Computed values

## tetragonal PbLaO2Br (space group I4mm)
SCAN results
atomic volume: 22 Å^3/atom

## orthorhombic Cs2PdSe2 (space group Immm)
RPA@r2SCAN results
formation enthalpy: -1.1 eV/atom

## chalcopyrite-type CuPN2
RPA@r2SCAN results
formation enthalpy: -0.2 eV/atom

## tetragonal Ga2GeTe (space group I-42d)
DFT-r2SCAN results
atomic volume: 27 Å^3/atom

## trigonal ordered In0.25Ga0.75P (space group P3m1)
DFT (LDA) results
remark: without LO-TO splitting
top zone-centre optical mode: 387 cm^-1

## triclinic ordered AuIn0.5Al0.5SSe (space group P1)
DFT-PBEsol results
formation enthalpy: -0.4 eV/atom

## orthorhombic AlGe (space group Cmc2_1)
DFT-PBEsol results
calculated energy gap: 0.0 eV

## orthorhombic Ru2PtNi (space group Cmmm), biaxially strained by +2.4% in the (100) plane, cell otherwise fixed
vdW-DF3-opt2 results
average DOS within approximately ±0.2 eV of the Fermi level: 1.624 states/eV per atom
mean magnitude of the group velocity on the Fermi surface: 3.294 10⁵ m/s
total energy per atom referenced to zero strain: 27.61 meV/atom
direction-averaged in-plane stress σ_ip (positive for tension): 13.24 GPa